Calculated properties

formula; space group; method; E_form [eV/atom]
SrSiF6; R-3; mBEEF; -3.74